Calculated properties

GGA-PBE gives a sheet of Mo2SeS3 (-0.8% biaxial strain in its plane) an electron affinity of 4.00 eV.